{"formula": "Ni2La3Ge3", "sg": "Cmcm, orthorhombic", "xc": "r2SCAN meta-GGA", "average Bader volume per La atom [Å^3]": 23.0, "average Bader volume per Ni atom [Å^3]": 18.0, "average Bader volume per Ge atom [Å^3]": 25.4}
{"formula": "C17H14O5S", "sg": "P-1, triclinic", "xc": "r²SCAN+rVV10", "convex hull distance ΔE_hull [meV per atom]": 222, "atomisation energy per atom [eV per atom]": 5.14, "density ρ [g/cc]": 1.48}